Computed values

DFT-r2SCAN gives Ta₆MoPt (I4/mmm) a principal EFG component Vzz at the Pt site of -1.61 ×10²¹ V/m² and a Pt quadrupolar asymmetry parameter ηQ of 0.00. DFT-r2SCAN predicts that SrIrF₆·2H₂O (P2₁/c) has a principal EFG component Vzz at the Ir site of -43.0 ×10²¹ V/m² and an Ir quadrupolar asymmetry parameter ηQ of 0.05. DFT-r2SCAN gives Pa₃Hg (P4/mmm) a principal EFG component Vzz at the Hg site of 11.3 ×10²¹ V/m², a Hg quadrupolar asymmetry parameter ηQ of 0.00, a magnitude of e²qQ/h at the Hg site of 106 MHz and a position of the highest-frequency peak in the mercury NQR spectrum of 52.8 MHz. DFT-r2SCAN predicts that LaY₂MgC (P4/mmm) has a principal EFG component Vzz at the C site of -0.04 ×10²¹ V/m². DFT-r2SCAN gives YAu₄ (I4/m) a principal EFG component Vzz at the Au site of -8.18 ×10²¹ V/m², an Au quadrupolar asymmetry parameter ηQ of 0.53, a magnitude of e²qQ/h at the Au site of 108 MHz and a position of the highest-frequency peak in the gold NQR spectrum of 56.6 MHz. DFT-r2SCAN predicts that PtAg₄ (C2/m) has a principal EFG component Vzz at the Pt site of -7.81 ×10²¹ V/m² and a Pt quadrupolar asymmetry parameter ηQ of 0.21. DFT-r2SCAN predicts that BaCaAu2P2 (P-3m1) has a principal EFG component Vzz at the Au site of 53.2 ×10²¹ V/m². DFT-r2SCAN predicts that Mg₃CoPd₁₂ (P4/mmm) has a principal EFG component Vzz at the Co site of -1.87 ×10²¹ V/m², a Co quadrupolar asymmetry parameter ηQ of 0.62, a magnitude of e²qQ/h at the Co site of 19.0 MHz and a position of the highest-frequency peak in the cobalt NQR spectrum of 3.91 MHz. DFT-r2SCAN gives MgPd₆Pt₂ (P4₂/mnm) a principal EFG component Vzz at the Pt site of -3.41 ×10²¹ V/m² and a Pt quadrupolar asymmetry parameter ηQ of 0.52. r²SCAN+rVV10 gives Cu2HgI2Cl2 (P2) a principal EFG component Vzz at the Hg site of -27.8 ×10²¹ V/m², a Hg quadrupolar asymmetry parameter ηQ of 0.19, a magnitude of e²qQ/h at the Hg site of 260 MHz and a position of the highest-frequency peak in the mercury NQR spectrum of 131 MHz. DFT-r2SCAN gives Rb₈Au₂HgO (P1̄) a principal EFG component Vzz at the Au site of -13.6 ×10²¹ V/m², an Au quadrupolar asymmetry parameter ηQ of 0.24, a magnitude of e²qQ/h at the Au site of 180 MHz, a position of the highest-frequency peak in the gold NQR spectrum of 90.9 MHz, a principal EFG component Vzz at the Hg site of 24.3 ×10²¹ V/m² and a Hg quadrupolar asymmetry parameter ηQ of 0.86. DFT-r2SCAN gives Ca₂AgAu₆ (P3̄m1) a principal EFG component Vzz at the Au site of -16.4 ×10²¹ V/m², an Au quadrupolar asymmetry parameter ηQ of 0.56, a magnitude of e²qQ/h at the Au site of 218 MHz and a position of the highest-frequency peak in the gold NQR spectrum of 114 MHz. DFT-r2SCAN predicts that Sc₃Mg₃Pd₂Pt (P6̄2m) has a principal EFG component Vzz at the Pt site of 13.5 ×10²¹ V/m² and a Pt quadrupolar asymmetry parameter ηQ of 0.00. DFT-r2SCAN predicts that Zr₆PtBi₂ (P6̄2m) has a principal EFG component Vzz at the Pt site of 30.0 ×10²¹ V/m², a Pt quadrupolar asymmetry parameter ηQ of 0.00, a principal EFG component Vzz at the Bi site of 4.24 ×10²¹ V/m², a magnitude of e²qQ/h at the Bi site of 43.3 MHz and a position of the highest-frequency peak in the bismuth NQR spectrum of 7.21 MHz. DFT-r2SCAN predicts that Sr₂AuSi (P2₁/m) has a principal EFG component Vzz at the Au site of -43.9 ×10²¹ V/m², an Au quadrupolar asymmetry parameter ηQ of 0.99, a magnitude of e²qQ/h at the Au site of 580 MHz and a position of the highest-frequency peak in the gold NQR spectrum of 335 MHz. DFT-r2SCAN predicts that LaIrSi₂ (Cmcm) has a principal EFG component Vzz at the Ir site of 3.91 ×10²¹ V/m² and an Ir quadrupolar asymmetry parameter ηQ of 0.96. DFT-r2SCAN gives V₂CoPtH (P4/mmm) a principal EFG component Vzz at the Pt site of -5.32 ×10²¹ V/m² and a Pt quadrupolar asymmetry parameter ηQ of 0.31. DFT-r2SCAN predicts that Sr₃Ir₄Zn₄ (I4̄3m) has a principal EFG component Vzz at the Ir site of -24.0 ×10²¹ V/m² and an Ir quadrupolar asymmetry parameter ηQ of 0.00. r²SCAN+rVV10 gives Ca₃AuSb₂ (Pnma) a principal EFG component Vzz at the Au site of 27.0 ×10²¹ V/m², an Au quadrupolar asymmetry parameter ηQ of 0.05, a magnitude of e²qQ/h at the Au site of 357 MHz and a position of the highest-frequency peak in the gold NQR spectrum of 179 MHz. DFT-r2SCAN predicts that Zr2Pt2Zn3 (C2/m) has a principal EFG component Vzz at the Pt site of 9.86 ×10²¹ V/m² and a Pt quadrupolar asymmetry parameter ηQ of 0.48. DFT-r2SCAN predicts that LaPdAuAl2 (P4/nmm) has a principal EFG component Vzz at the Au site of 6.03 ×10²¹ V/m², an Au quadrupolar asymmetry parameter ηQ of 0.00, a magnitude of e²qQ/h at the Au site of 79.7 MHz and a position of the highest-frequency peak in the gold NQR spectrum of 39.9 MHz. r²SCAN+rVV10 predicts that Ni₂IrTe₆ (P3̄1m) has a principal EFG component Vzz at the Ir site of 8.75 ×10²¹ V/m² and an Ir quadrupolar asymmetry parameter ηQ of 0.00. DFT-r2SCAN predicts that La₂IrIn (Cmcm) has a principal EFG component Vzz at the Ir site of -49.6 ×10²¹ V/m² and an Ir quadrupolar asymmetry parameter ηQ of 0.13. DFT-r2SCAN gives Zr₂IrGa₂ (P4/mnc) a principal EFG component Vzz at the Ir site of 5.59 ×10²¹ V/m² and an Ir quadrupolar asymmetry parameter ηQ of 0.00. DFT-r2SCAN gives Mg₆PtAu₂ (P6̄2m) a principal EFG component Vzz at the Pt site of 5.25 ×10²¹ V/m², a Pt quadrupolar asymmetry parameter ηQ of 0.00, a principal EFG component Vzz at the Au site of 3.44 ×10²¹ V/m², an Au quadrupolar asymmetry parameter ηQ of 0.00, a magnitude of e²qQ/h at the Au site of 45.5 MHz and a position of the highest-frequency peak in the gold NQR spectrum of 22.8 MHz. DFT-r2SCAN predicts that CaPtZnGe₂ (I4̄m2) has a principal EFG component Vzz at the Pt site of -2.89 ×10²¹ V/m² and a Pt quadrupolar asymmetry parameter ηQ of 0.00. r²SCAN+rVV10 gives Ca₂Au₂Bi (Cmmm) a principal EFG component Vzz at the Au site of 28.2 ×10²¹ V/m² and an Au quadrupolar asymmetry parameter ηQ of 0.29. DFT-r2SCAN predicts that Ca3Al (Cmcm) has a principal EFG component Vzz at the Al site of 2.28 ×10²¹ V/m², an Al quadrupolar asymmetry parameter ηQ of 0.85, a magnitude of e²qQ/h at the Al site of 8.07 MHz and a position of the highest-frequency peak in the aluminum NQR spectrum of 2.19 MHz. r²SCAN+rVV10 gives mercuric bromoiodide (Cmc2₁) a principal EFG component Vzz at the Hg site of -47.7 ×10²¹ V/m², a Hg quadrupolar asymmetry parameter ηQ of 0.04, a magnitude of e²qQ/h at the Hg site of 446 MHz and a position of the highest-frequency peak in the mercury NQR spectrum of 223 MHz. DFT-r2SCAN predicts that FePt₁₂Cu₃ (P4/mmm) has a principal EFG component Vzz at the Fe site of -0.03 ×10²¹ V/m². r²SCAN+rVV10 gives BaYAuSe₃ (C2/m) a principal EFG component Vzz at the Au site of 11.9 ×10²¹ V/m², an Au quadrupolar asymmetry parameter ηQ of 0.26, a magnitude of e²qQ/h at the Au site of 157 MHz and a position of the highest-frequency peak in the gold NQR spectrum of 79.6 MHz. DFT-r2SCAN predicts that SrLa2MgIr (P4/mmm) has a principal EFG component Vzz at the La site of -8.75 ×10²¹ V/m² and a La quadrupolar asymmetry parameter ηQ of 0.31.